DFT results

Compound & Symmetry & System & Theory & Remark & Result \\
\hline
kesterite ZnCu₂GeS₄ & - & (100) slab & RPBE & on (100), next to Cu and S & dissociative adsorption barrier of gas-phase H₂ (RPBE) 0.618 eV; RPBE energy of the H₂ dissociation transition state relative to the gas-phase molecule and clean surface 0.62 eV; E_ads(dissociated H₂, adjacent fragments, RPBE) 0.15 eV \\
orthorhombic IrCaO₃ & Cmcm, no. 63 & (130) slab & RPBE & on (130), next to Ir and O & dissociative adsorption barrier of gas-phase H₂ (RPBE) 0.15 eV; dissociation barrier of adsorbed H₂ (RPBE) 0.48 eV; RPBE energy of the H₂ dissociation transition state relative to the gas-phase molecule and clean surface 0.15 eV; E_ads(dissociated H₂, adjacent fragments, RPBE) -1.06 eV \\